{"compound": "KRb₃Pd₂H₄", "space_group": "#38", "system": "-2.4% strain applied along the [010] axis", "method": "PBEsol", "calculated lowest direct bandgap [eV]": 1.065}
{"compound": "HfZrB4", "space_group": "P6/mmm", "method": "r2SCAN", "electronic density of states near the Fermi level (within about 0.2 eV) [states/eV per atom]": 0.104, "orientationally averaged unscreened plasma frequency [eV]": 4.608, "in-plane Drude plasma frequency [eV]": 4.743, "intraband plasma energy for polarisation parallel to the c axis [eV]": 4.326, "direction-averaged resistivity scaling figure of merit (ρ0λ) [10⁻¹⁶ Ω m²]": 22.65, "basal-plane ρλ [10⁻¹⁶ Ω m²]": 21.31}
{"compound": "ordered In₀.₇₅Ga₀.₂₅Sb", "space_group": "#115", "method": "LDA", "remark": "without LO-TO splitting", "highest phonon wavenumber at q = 0 (without LO–TO splitting) [1/cm]": 206}
{"compound": "Hf2MoIn", "space_group": "P4/mmm", "method": "r2SCAN", "calculated band gap [eV]": 0.00}
{"compound": "TaRh₂Al", "space_group": "#123", "method": "PET-MAD-S 1.6 (machine-learned potential)", "volume per atom [Å3/atom]": 14.5}
{"compound": "Be₃ZnS₂Se₂", "space_group": "#160", "system": "-4.5% biaxial strain in (0001), no Poisson relaxation", "method": "PBEsol", "ε(0)": 7.9}
{"compound": "NaCaBN₂", "space_group": "#119", "method": "HSE06", "lattice parameter a [Å]": 4.460, "lattice parameter c [Å]": 8.944, "mass density [g/cm³]": 1.902, "mean nearest-neighbour distance [Å]": 1.765}
{"compound": "MgPb₂S₂Se", "space_group": "#139", "system": "at 4 gigapascals", "method": "r2SCAN", "remark": "without LO-TO splitting", "highest phonon wavenumber at q = 0 (without LO–TO splitting) [1/cm]": 306}
{"compound": "FePtAgNi₅", "space_group": "#123", "method": "r2SCAN", "volume per atom [Å3/atom]": 12.2}
{"compound": "TiS₃", "space_group": "#63", "system": "(010) plane strained biaxially by -1.5%", "method": "LDA", "strain energy per atom [meV per atom]": 3.969, "mean biaxial stress (tension positive) [GPa]": -2.498}
{"compound": "Ba₂CdBi₂", "space_group": "#36", "method": "PBEsol", "volume per atom [Å3/atom]": 38.4}
{"compound": "TiRu₃C", "space_group": "#221", "system": "in the unit cell of ZrRu₃C", "method": "r2SCAN", "minimum optical phonon frequency ω_min at the Γ point (imaginary modes negative) [1/cm]": 48.34, "electron-phonon interaction constant lambda": 0.306, "electronic mean free path at T = 300 K [nm]": 7.956}
{"compound": "Be₂Hg₂STe₃", "space_group": "#25", "method": "HSE06", "minimum optical phonon frequency ω_min at the Γ point (imaginary modes negative) [1/cm]": 12.01}
{"compound": "Cd₂Hg₂Se₃Te", "space_group": "#156", "method": "Stillinger-Weber (force field)", "volume per atom [Å3/atom]": 29.4}
{"compound": "Au₃InSb₂", "space_group": "#139", "method": "LDA", "electronic density of states near the Fermi level (within about 0.2 eV) [states/eV per atom]": 0.422}
{"compound": "Ge₃C", "space_group": "#160", "method": "revTPSS", "electronic density of states near the Fermi level (within about 0.2 eV) [states/eV per atom]": 0.158, "average band velocity magnitude at EF [10⁵ m/s]": 4.644}
{"compound": "GaNbO₄", "space_group": "#13", "method": "vdW-DF2", "isotropic shear modulus μ (Hill approximation) [GPa]": 68.28, "polycrystalline Young's modulus (Hill) [GPa]": 181.2, "VRH Poisson's ratio": 0.327, "polycrystalline longitudinal sound velocity [km/s]": 6.977, "vt (polycrystal) [km/s]": 3.537}
{"compound": "BaHSI", "space_group": "#186", "method": "r2SCAN+D3(BJ)-ATM", "remark": "without LO-TO splitting", "highest phonon wavenumber at q = 0 (without LO–TO splitting) [1/cm]": 2695}
{"compound": "Ta₃NbMo₃Pt", "space_group": "#47", "method": "PBEsol", "electronic density of states near the Fermi level (within about 0.4 eV) [states/eV per atom]": 0.636, "isotropic shear modulus μ (Hill approximation) [GPa]": 95.01, "polycrystalline Young's modulus (Hill) [GPa]": 252.7, "maximum zone-centre vibrational frequency of the computational cell [1/cm]": 258.2, "mixing energy relative to Nb₄Mo₃Pt and Ta₄Mo₃Pt in the Pmmm structure [meV per atom]": 2.164, "VRH Poisson's ratio": 0.330}
{"compound": "ScSi", "space_group": "#62", "method": "rev-vdW-DF2", "calculated band gap [eV]": 0.00, "lab value": "ScSi (Cmcm): band gap = 0 eV (metallic, no gap)"}
{"compound": "ordered Sn₀.₂₅Si₀.₇₅", "space_group": "#187", "method": "r2SCAN+rVV10", "volume per atom [Å3/atom]": 23.3}
{"compound": "CaZn₂AlSi", "space_group": "#119", "method": "r2SCAN", "resistivity ρ at 300 K [uOhm cm]": 11.1}
{"compound": "TiMoRu₂", "space_group": "#63", "method": "PET-OMat-S (machine-learned potential)", "minimum optical phonon frequency ω_min at the Γ point (imaginary modes negative) [1/cm]": 108.2}
{"compound": "Au2AgZn", "space_group": "P4/mmm", "system": "at 9 GPa", "method": "r2SCAN", "lattice parameter a [Å]": 2.953, "mass density [g/cm³]": 15.13, "mean nearest-neighbour distance [Å]": 2.699, "shortest bond length from Ag to its first coordination sphere [Å]": 2.850, "longest Ag–neighbour distance in the first coordination sphere [Å]": 2.953, "relative volume change [%]": -5.698}